Simulation summary

When Mg6Ni18Ge8Si7 [Pm-3] (no spin) is calculated with r2SCAN, the computed energy band gap is 0.00 eV.
When NaIn3 [Pnma] (temperature: melting, phases: both) is calculated with ab initio molecular dynamics (r²SCAN, at a learned potential's melting point) (remark: with its light atoms made heavier), the AIMD mean atomic diffusivity in the liquid at the calculated Tm is 0.5 10⁻⁵ cm²/s.
When ScTa3N6 [Ibca] is calculated with r2SCAN, the magnetic moment is 0.00 μB/atom.
When Sr3PtN2S2 [Pm] is calculated with r2SCAN, the theoretical density is 4.59 g/cm³, the decomposition energy (negative if stable) is 109 meV/atom, the cohesion energy is 4.75 eV per atom and the DOS at EF is 0.15 per eV per atom.
We ran r²SCAN+U on CuCd4O5 [C2/m] and found that its cell volume per atom is 14.3 Å³ per atom.
We ran r²SCAN+rVV10 on the (1 0 0) surface of TlBiSe2 [Fd-3m] and found that its E_surf is 0.33 J/m2.
When Zr2TaFe6 [P-3m1] (double counting: fixed, bands: r2scan, kelvin: 600) is calculated with r²SCAN+DMFT at 600 K with a fixed double counting, paramagnetic, the band gap of the paramagnetic state from DMFT is 0.0 eV, the maximum persistent local magnetic moment along one axis in the paramagnetic state (DMFT) is 0.63 μB and the max. local √⟨m_z²⟩ (DMFT) is 1.89 μB.
When Mn2Si3O8 [P-1] is calculated with r2SCAN, the largest atomic magnetic moment is 4.06 μB, the spontaneous magnetization is 0.00 T and the energy of the lowest non-ferromagnetic order relative to the ferromagnetic state is -38 meV per magnetic atom.
We ran r²SCAN+rVV10 on α-Ga2O3 (NSP calculation) and found that its computed Eg (direct) is 3.85 eV. When Ga2O3 (corundum, R-3c) is measured, the smallest direct gap is 5.32 eV.
We ran r2SCAN on the (0 1 0) surface of ordered Th7Hf3.5Ti0.5O22 [P1] and found that its E_surf is 1.35 J/m2.
We ran r2SCAN on V3Fe2C2 [I4/mmm] and found that its largest atomic magnetic moment is 2.05 μB, its spontaneous magnetization is 0.48 T and its spin polarization ratio at the Fermi energy (absolute value) is 82 %.
We ran r²SCAN+rVV10 on Ag2CdSiTe2Se2 [C2] and found that its E_f is -0.29 eV per atom.